DFT results

formula  space group  system  experiment  theory  remark  E_vac − EF [eV]
NaAlGe  No. 129  (100) surface plane, 10.4 Å thick film  -  r2SCAN meta-GGA  -  3.61
WMo2  Fmmm  (001) surface, 20.0 Å film  -  DFT (PBEsol)  -  4.66
TiTaRu2  Fm-3m  (110) surface, 8.8 Å film  -  DFT (PBEsol)  -  4.63
Pb  -  (001) film, about 7 Å thick, with Bi for the outermost Pb  -  r2SCAN meta-GGA  -  4.58
NiSi  No. 59  (010) surface plane, 4.9 Å thick film  NiSi (Pnma): work function = 4.7 eV  DFT (PBE)  -  4.61
CoAg  No. 187  (11-20) surface plane, 8.1 Å thick film  -  DFT-LDA  -  4.53
HfNb2  No. 164  (11-20) surface plane, 7.1 Å thick film  -  DFT (PBEsol)  -  4.61
Sn2Si2Ge3C  No. 8  (010) surface plane, 9.7 Å thick film  -  r2SCAN meta-GGA  -  4.59
NiB  No. 63  (001) surface plane, 8.9 Å thick film  -  DFT (PBEsol)  -  5.28
BiSbTe3  -  neutral Bi antisite on the Te site (Bi_{Te}) (next to 2 Bi and 1 Sb) in a sheet, 20 atoms per supercell  -  DFT (PBEsol)  doubtful  4.84
MnFePtNi  P4mm  (110) surface, 7.6 Å film  -  DFT (PBEsol)  -  4.75
In3PAsSb  -  (100)-cut slab, thickness ≈ 9 Å, indexed as {100} in the underlying tetragonal cell, N substituted for the outermost As  -  revPBE  -  4.65
YSc2N3  P-3m1  (10-10) surface, 8.5 Å film  -  PW91  doubtful  3.77
Fe2Co  -  (001)-cut slab, ~12 Å slab cut parallel to {110} of the cubic parent structure, with Mo occupying the outermost Fe sites  -  DFT (PBEsol)  -  5.17
FePd  No. 166  (11-20) surface plane, 8.0 Å thick film  -  DFT (PBEsol)  -  4.57
NiAl2  -  (001)-cut slab, thickness ≈ 12 Å, indexed as {001} in the underlying tetragonal cell, Sn substituted for the outermost Al  -  r2SCAN meta-GGA  -  4.77
K5Ba2Sb3  -  (100) film, about 9 Å thick (on the ordered crystal's own axes), with Na for the outermost K  -  DFT (PBEsol)  -  2.75
InAlNSb  No. 156  (11-20) surface plane, 9.7 Å thick film  -  DFT (PBEsol)  -  4.40
Ti2SnS3Se3  -  2D sheet  -  DFT (PBE)  doubtful  5.58
NbNiAl2  No. 119  (100) surface plane, 7.5 Å thick film  -  DFT (PBEsol)  -  4.05
α-ZrSi  Pnma  (001) surface, 7.9 Å film  -  DFT-LDA  -  4.13
AuIn4  No. 12  (100) surface plane, 12.3 Å thick film  -  DFT (PBEsol)  -  4.15
Nb2CS2  -  N on the C site (N_{C}) in a sheet, 14.3% N-doped  -  vdW-DF-cx  -  5.55
PtNiSi2  No. 31  (100) surface plane, 5.2 Å thick film  -  DFT (PBE)  -  4.52
In2AuSb3  No. 44  (010) surface plane, 7.0 Å thick film  -  DFT (PBE)  -  4.77
BaMnGe  No. 129  (100) surface plane, 9.9 Å thick film  -  r2SCAN meta-GGA  doubtful: this method may have relaxed the cell to another structure than the given one  2.48
NbVAsP  No. 44  (100) surface plane, 10.0 Å thick film  -  DFT (PBE)  -  4.55
NbWS4  Cm  sheet, 1 layer  -  rSCAN  -  6.10
GeSSe  No. 156  2D sheet, N = 2 layers  -  revPBE+D3(BJ)  doubtful  6.11
ZrTaC2  No. 166  (11-20) surface plane, 9.6 Å thick film  -  DFT (PBEsol)  -  3.66
HfTiN  No. 31  (100) surface plane, 4.7 Å thick film  -  DFT (PBE)  -  3.48
D019 Ti3Sn  -  (0001) surface plane, 7.0 Å thick film  -  RPBE  -  3.71